Calculated properties

1. ordered K0.5Li0.5NpBr4 in P-1, #2: r²SCAN+rVV10 magnetisation 0.23 T
2. Ba2AgAl3Sn4 in P-4m2, #115: r2SCAN meta-GGA permittivity at 633 nm (ε1) 4.1, permittivity at 633 nm (ε2) 25
3. Y4Mg5Ni2 in P2/m, #10: r2SCAN meta-GGA field gradient Vzz (Ni) 5.38 ×10²¹ V/m², field gradient's asymmetry (Ni) 0.07, quadrupole coupling size (Ni) 21.1 MHz, highest NQR line (Ni) 10.5 MHz
4. Ti2VAuC in P4/mmm, #123: r2SCAN meta-GGA volume 14.0 Å³ per atom
5. Mn3Fe2Ge3 in P63/mcm, #193: r2SCAN meta-GGA field gradient Vzz (Ge) 7.85 ×10²¹ V/m², field gradient's asymmetry (Ge) 0.20, quadrupole coupling size (Ge) 37.2 MHz, highest NQR line (Ge) 6.18 MHz
6. MnFe2 in C2/m, #12: r2SCAN meta-GGA states at the Fermi level 0.57 per eV per atom
7. HgGa2Se2 in R-3m, #166: r²SCAN+rVV10 field gradient Vzz (Ga) -8.76 ×10²¹ V/m², field gradient's asymmetry (Ga) 0.00, quadrupole coupling size (Ga) 36.2 MHz, highest NQR line (Ga) 18.1 MHz, field gradient Vzz (Se) -9.28 ×10²¹ V/m², field gradient's asymmetry (Se) 0.00
8. Ag7TeSe3 in Cm, #8: r2SCAN meta-GGA states at Fermi level with spin-orbit coupling 0.51 per eV per atom